Computed values

ωB97M-V/SMD//B3LYP-D4 with no outer waters predicts that aqueous-phase [Zn(C2H2N3)(H2O)5]+ (octahedral, singlet, ligand bound by 1 ring N; ligand, in any protonation state: 1,2,4-triazole) has a Zn-N(ring) bond order (Wiberg) of 0.20, a min. Zn–O(aqua) Wiberg bond order (WBO) of 0.09 and a largest Zn–water Wiberg bond order of 0.11.
ωB97M-V/SMD//B3LYP-D4 with no outer waters gives aqueous [Zn(C3H3NS)(H2O)5]²⁺ (octahedral, singlet, ligand bound by 1 ring N; ligand, in any protonation state: thiazole) a Zn-N(ring) bond order (Wiberg) of 0.16, a min. Zn–O(aqua) Wiberg bond order (WBO) of 0.10 and a largest Zn–water Wiberg bond order of 0.11.
ωB97M-V/SMD//B3LYP-D4 with no outer waters predicts that [Zn(C2H3N3)(H2O)5]²⁺(aq) (octahedral, singlet, ligand bound by 1 ring N, protonated at ring N; ligand, in any protonation state: 1,2,4-triazole) has a Zn-N(ring) bond order (Wiberg) of 0.17, a min. Zn–O(aqua) Wiberg bond order (WBO) of 0.10 and a largest Zn–water Wiberg bond order of 0.11.